Calculated properties

Calculations on BiAgNa2S4 in P2 with AM05 (remark: doubtful: it includes the strain energy of another functional's geometry) yield an enthalpy of formation of -0.5 eV atom⁻¹.

Calculations on PtHf4Se6Te4 in P3m1 with OFR2 (remark: doubtful: it includes the strain energy of another functional's geometry) yield an enthalpy of formation of -1.1 eV atom⁻¹.